HfAu6Ga (space group P4/mmm)
functional: MS0
remark: doubtful: it includes the strain energy of another functional's geometry
formation energy per atom: -0.23 eV per atom

BaN₂Ti (space group No. 129)
functional: LDA
directionally averaged hole effective mass (harmonic mean): 0.720 m_e

KLiO (space group I4/mmm)
functional: HSE06
cell volume per atom: 19.8 Å^3/atom

Ca₆SSe₃Te₂ (space group No. 12)
functional: PBE0+SOC
theoretical energy gap: 3.00 eV

Al₅Cu₃ (space group No. 10)
functional: r²SCAN
electron-phonon mass enhancement parameter λ: 0.331
300 K electron mean free path: 15.48 nm

BrClIRb (space group No. 160)
functional: SG4
cell volume per atom: 35.9 Å^3/atom

V4C2AsSe (space group P-6m2)
functional: r²SCAN
calculated density: 6.619 g/cm^3
mean nearest-neighbour distance: 2.190 angstrom
lattice parameter a: 3.142 angstrom
unit cell dimension c: 11.20 angstrom
⟨dNN⟩ (V site, 3-fold coordination): 2.070 angstrom

CCr₃ (space group No. 71)
functional: GGA-PBEsol
formation energy per atom: 0.02 eV per atom